Calculations on Sc substituting for Zr (site 1 of 2) in Hf3Zr4TaN8 [R-3m] (1 in 8) with r2SCAN yield a N(E) within ~0.4 eV of EF of 0.312 states/eV per atom.